Simulation summary

Mg3PtAu2 [P4/mmm, No. 123]
functional: OFR2
density of states within about 0.2 eV of the Fermi energy: 0.314 states/eV per atom

CrFe4Rh [F-43m, No. 216], (001)-plane biaxial strain: +1.5%
functional: PBEsol
remark: doubtful
density of states within about 0.2 eV of the Fermi energy: 0.839 states/eV per atom
near-EF spin polarization: 15.12 %
largest single-site spin moment (m_max): 2.302 μB
magnetocrystalline anisotropy K per atom (K > 0 for an easy axis): -0.020 meV/atom
E_MCA/V (easy axis positive): -0.274 MJ/m³
element-resolved orbital moment for the most magnetic element: 0.009 μB

NiAs-type scandium monotelluride, uniaxial strain ∥ [11-20]: -1.6%
functional: MS2
density of states within about 0.2 eV of the Fermi energy: 0.760 states/eV per atom
mean Fermi speed: 3.340 10⁵ m/s
strain energy: 1.494 meV/atom
uniaxial normal stress (compression negative): -0.993 GPa

Cu3AsS2Se2 [Fmm2, No. 42], (100)-plane biaxial strain: +0.8%
functional: LDA
density of states within about 0.2 eV of the Fermi energy: 0.281 states/eV per atom